Simulation summary

DFT (LDA) gives the Zn_{In} defect in β-InSe (on 1 of 16 sublattice sites) (remark: doubtful: it includes the strain energy of another functional's geometry) an energy of substitution of 0.87 eV.

DFT-PBE gives Hf substituting for Ta in M'-YTaO4 (P2/c) (1 in 4) (remark: doubtful: it includes the strain energy of another functional's geometry) an energy of substitution of 1.07 eV.

revPBE gives the Si_{B} defect in GaAlBAs₃ (#20) (on 1 of 4 sublattice sites) (remark: doubtful: it includes the strain energy of another functional's geometry) an energy of substitution of 0.39 eV.

DFT-PBEsol predicts that the P_{O} defect (next to 3 Cd and 3 Mg) in Mg₂CdO₃ (#164) (on 1 of 12 sublattice sites) has an energy of substitution of 6.33 eV.

MACE-MPA-0 (machine-learned potential) predicts that Si substituting for In in InGa3O6 (R3) (1 in 4) has an energy of substitution of -1.91 eV.

PBE+D3(BJ) predicts that the Fe_{W} defect (site 1 of 2) in W₂MoVS₈ (#25) (on 1 of 4 sublattice sites) has an energy of substitution of 2.55 eV.

DFT (r2SCAN) gives the Sr_{Ba} defect in Ba₂HfZrO₆ (#123) (on 1 of 6 sublattice sites) an energy of substitution of 0.25 eV.

WC gives a vanadium-on-hafnium substitution (site 1 of 2) in Hf₂Si₃C₅ (#8) (on 1 of 6 sublattice sites) (remark: doubtful: it includes the strain energy of another functional's geometry) an energy of substitution of 0.44 eV.

DFT-PBEsol predicts that the In_{V} defect in VSiC₂ (#160) (on 1 of 7 sublattice sites) (remark: doubtful) has an energy of substitution of 1.44 eV.

AM05 predicts that the Cl_{S} defect (site 2 of 2) in Zn₂SSe (#160) (on 1 of 8 sublattice sites) (remark: doubtful: it includes the strain energy of another functional's geometry) has an energy of substitution of 1.67 eV.

DFT (r2SCAN) gives the In_{Si} defect in Ti₂SiGe (#47) (on 1 of 8 sublattice sites) an energy of substitution of 1.02 eV.

DFT-PBEsol predicts that H substituting for O (site 4 of 4) in KLaTi2O6 (Pmm2) (1 in 24) has an energy of substitution of 3.65 eV.

SevenNet-0 (machine-learned potential) gives the Ge_{Si} defect (next to 5 Si and 5 Ti) in HfTi₃Si₈ (#21) (on 1 of 24 sublattice sites) an energy of substitution of 0.21 eV.

DFT-PBE predicts that the Fe_{Si} defect in Mg₂GeSiN₄ (#4) (on 1 of 4 sublattice sites) (remark: doubtful: it includes the strain energy of another functional's geometry) has an energy of substitution of 4.42 eV.

DFT (r2SCAN) gives the Br_{S} defect in Pb₄SSe₂Te (#47) (on 1 of 4 sublattice sites) (remark: doubtful) an energy of substitution of 0.14 eV.

MACE-MPA-0 (machine-learned potential) predicts that the Na_{K} defect (14-fold site) in K₃Au₃Sb₂ (#166) (on 1 of 12 sublattice sites) has an energy of substitution of 0.34 eV.

PET-OMAD-S (machine-learned potential) predicts that the Ga_{Si} defect (site 4 of 5) in SiGe (#8) (on 1 of 15 sublattice sites) has an energy of substitution of 0.22 eV.

DFT-PBE gives the O_{N} defect (site 2 of 2) in beta-Si₃N₄ (on 1 of 16 sublattice sites) (remark: doubtful) an energy of substitution of 1.07 eV.

DFT-PBE gives Sb substituting for Mo in a sheet of WMoTe4 (1 in 6) an energy of substitution of 2.46 eV.

MACE-MPA-0 (machine-learned potential) gives the Mg_{In} defect in GaInN₂ (#166) (on 1 of 7 sublattice sites) an energy of substitution of -2.53 eV.

PBE+rVV10L gives As substituting for Bi in a sheet of LaBiO2I2 (1 in 4) (remark: doubtful: it includes the strain energy of another functional's geometry) an energy of substitution of 1.02 eV.

r2SCAN+D4 gives Ag substituting for Cd in wurtzite CdS (P63mc) (1 in 18) (remark: doubtful: it includes the strain energy of another functional's geometry) an energy of substitution of 2.42 eV.

PBE+D3 predicts that the Al_{Cd} defect (site 1 of 3) in Cd₃HgSe₄ (#156) (on 1 of 12 sublattice sites) (remark: doubtful: it includes the strain energy of another functional's geometry) has an energy of substitution of 0.02 eV.

DFT-PBE gives the Pb_{Al} defect in fluorite-type PtAl₂ (on 1 of 16 sublattice sites) an energy of substitution of 1.90 eV.